DFT results

With GGA-PBEsol, we obtain for ZnCa2N2 [I4/mmm] (+1.6% equibiaxial strain in (001)) a lattice strain Δd/d0 of the (001) planes of -0.558 %.